Computed values

Task: estimate the GGA-PBEsol result for chalcopyrite MgGeAs$_2$ (at a pressure of 1.5 GPa).
Answer: lowest ω$_{opt}$(Γ) (< 0 if imaginary) 57.77 1/cm

Q: What does r²SCAN give for K3In2GaO6 in C2/m?
A: The ρ is 5.190 g/cm3, the nearest-neighbor distance averaged over all atoms is 2.237 Å, the a is 5.584 Å, the unit-cell parameter b is 9.669 Å, the cell parameter along the c axis is 6.356 Å and the lattice angle β of the conventional cell is 107.0 deg.

Q: What does LDA give for Rb$_2$ZrClI$_5$ in I4mm?
A: The formation energy from the elements is -1.64 eV per atom.

Q: What does HSE06+D3(BJ) give for ordered MoSe$_{0.5}$Te$_{1.5}$ in Pm (uniaxial [100] strain of +3%, laterally clamped)?
A: The theoretical band gap is 0.00 eV.

Q: What does PET-OMat-S (machine-learned potential) give for LaIrGeN in P4/nmm?
A: The formation energy from the elements is -0.93 eV per atom.

Q: What does HSE give for ScInN2 in P3m1 (-4.5% uniaxial strain along [1-100])?
A: The theoretical E$_g$ (direct) is 2.291 eV.

Task: estimate the Stillinger-Weber (force field) result for ordered ZnSe$_{0.8}$Te$_{0.2}$ in R3m.
Answer: lowest ω$_{opt}$(Γ) (< 0 if imaginary) 39.86 1/cm

Q: What does PET-OMat-S (machine-learned potential) give for Ni₂LaSrN₂ in P4̄m2, no. 115 (remark: without LO-TO splitting)?
A: The top zone-centre optical mode is 689 1/cm.

Q: What does r2SCAN+rVV10 give for Ca$_2$FeO$_2$F$_2$ in I4/mmm?
A: The magnetic moment per atom is 0.52 μB/atom.

Q: What does LDA give for D022 TiAl3 in I4/mmm?
A: The DOS near E$_F$ (about ±0.2 eV) is 0.426 states/eV per atom and the mean Fermi velocity ⟨v$_F$⟩ is 4.666 10⁵ m/s.

Task: estimate the BEEF-vdW result for Ru2InSn in P4/mmm.
Answer: theoretical band gap 0.00 eV

Q: What does LDA give for Al2TeSe in R3m (remark: doubtful)?
A: The CBM effective mass is 0.37 mₑ.